Calculated properties

PBEsol on r2SCAN+rVV10 geometries run on Ge-doped anatase TiO2 (1 Ge replacing Ti per 16 f.u.), equilibrium P-4m2 lattice, parent anatase cell axes ordered so that a ≤ b (remark: not checked against measurements) finished: mean Born dynamical charge of oxygen in the a direction = -3.17 e, avg. O Born effective charge (BEC, bb component) = -3.17 e, average c-axis Born charge of oxygen = -2.80 e
HSE06 run on tetragonal RuTa, r2SCAN-optimized geometry (remark: the lattice has imaginary phonons at 295 K in one or more functionals) finished: product of bulk resistivity and electron mean free path for current along a, with constant mean free path = 7.66 ×10⁻¹⁶ Ω m², ρλ along the c axis at constant λ = 4.89 ×10⁻¹⁶ Ω m², resistivity scaling figure of merit ρλ (constant-λ approximation, from orientation-averaged σ) = 6.45 ×10⁻¹⁶ Ω m²
HSE06 on r2SCAN+rVV10 geometries run on perovskite SrHfO3 with 2 Ca for Sr in 8 formula units, one quasi-random cell, stress-free (remark: not checked against measurements) finished: total energy relative to the perovskite end members (0.75 SrHfO3 + 0.25 CaHfO3) = 37.8 meV per formula unit
r²SCAN run on amorphous In-Zn oxide (In:Zn = 1:3), O atom (bonded to 2 In and 2 Zn; 2.59 Å from the defect) at interstitial H (charge -1; as H on metal; nearest metals Zn at 1.7 Å, Zn at 1.7 Å, Zn at 2.5 Å, Zn at 2.7 Å and Zn at 2.8 Å) (remark: such values missed their lab check; a learned potential made the glass; usually not the lowest form at this charge) finished: ¹⁷O quadrupole coupling C_Q (eQV_zz/h) = -2.86 MHz, electric field gradient asymmetry parameter = 0.15
r2SCAN molecular dynamics run on H/Si(111) (initially one H atop each surface Si) with 0.9 × 10¹⁴ cm⁻² of added HF, recoil ejection of SiF from the surface, T = 0 K, supercell area 1.15 nm², one trajectory following a 9.024 eV outward normal recoil of the whole SiF species, with its Si atom 1.63 Å deeper than the topmost atom and 3 Si–Si bonds to the surface finished: vertical displacement of SiF at 8.76 fs = 0.53 angstrom, vertical displacement of SiF at 17.76 fs = 1.02 angstrom, vertical displacement of SiF at 29.76 fs = 1.56 angstrom, vertical displacement of SiF at 43.26 fs = 2.01 angstrom, vertical displacement of SiF at 62.76 fs = 2.51 angstrom, vertical displacement of SiF at 88.26 fs = 3.02 angstrom
r²SCAN run on Al at the Σ13 (320)[001] symmetric tilt grain boundary in fcc Cu, 1.45 solute atoms per nm² (remark: this method missed its lab check) finished: energy change on moving the solute from its most stable bulk Cu site to the most stable segregation site (negative if bound) = -0.21 eV
r2SCAN-D4//ωB97X-D3(BJ) run on gas-phase ion-pair formation e⁻ + MoCl4(NEtMe) → MoCl4⁻ + NEtMe⁺ (rearranged) + e⁻ (remark: not checked against measurements) finished: thermochemical onset at 0 K = 4.64 eV
HSE06 ΔSCF on r2SCAN+rVV10 geometries run on clean a-InGaZnO4 slab, In atom (bonded to 3 C, and to O of the surface) of intact adsorbed InEt3, surface concentration Γ = 0.86 nm⁻² (remark: its lab check passed, but had no case like this; one small patch, and a learned potential made the glass; at best metastable, as a reacted form is lower) finished: binding energy offset of the indium 3d5/2 photoemission peak from the substrate's own peak = -0.94 eV